Calculations on CF2 at the mono-H-terminated Si(111) surface, one H per topmost Si (associative (non-dissociative) adsorption at 0.87 nm⁻²) with RPA+rSE@PBEsol//r²SCAN+rVV10 (remark: not checked against measurements; at best metastable, as a reacted form is lower in r2SCAN+rVV10) yield an adsorbate binding energy E_b (more negative = stronger binding) of -0.10 eV. Calculations on SiMe3(NH2) adsorbed on hydroxylated α-Al2O3(0001), with 15.3 bridging OH per nm² (associative (non-dissociative) adsorption at 0.73 nm⁻²) with rev-vdW-DF2//r²SCAN+rVV10 (remark: not checked against measurements) yield an adsorbate binding energy E_b (more negative = stronger binding) of -0.64 eV. With rev-vdW-DF2//r²SCAN+rVV10, we obtain for NbF5 on α-cristobalite SiO2(101) with 4.9 single silanols per nm² (associative (non-dissociative) adsorption at 0.61 nm⁻²) (remark: the same calculation in r2SCAN+rVV10 missed its lab check; counts from the monomer, though the vapour can be largely dimers) an adsorbate binding energy E_b (more negative = stronger binding) of -1.04 eV. With ωB97M-V//r²SCAN+rVV10, we obtain for H2O adsorbed on fluorinated monoclinic HfO2(001), with 7.6 bridging F per nm² (coverage 0.95 per nm², intact) (remark: not checked against measurements; one of several forms of this termination; the surface is metastable, as it has a lower form) an adsorbate binding energy E_b (more negative = stronger binding) of -1.35 eV.